First-principles data

HSE run on In2GaAl2BAs6 (#1), P1 atomic arrangement with 60% mixed pairs (remark: doubtful: it includes the strain energy of another functional's geometry) finished: energy relative to the Cm order with 30% unlike pairs = -1.039 meV/atom